Calculated properties

Compound	Case	Method	Remark	Shortest Hf–O bond length [angstrom]	max. Hf-O bond distance [angstrom]	Hafnium–fluorine bond distance to the adsorbate [angstrom]
aminated monoclinic HfO2(001), with 3.8 bridging NH2 and 3.8 bridging OH per nm²	surface Hf atom (bonded to 6 O, and to F of the adsorbate; 1.6 Å below the adsorbate-free surface's top heavy atom) beside reacted F2 (split into F (on N) and F (on Hf)), coverage 0.95 per nm²	r²SCAN+rVV10	the surface is metastable, as it has a lower form; other products may be lower	2.01	2.25	2.16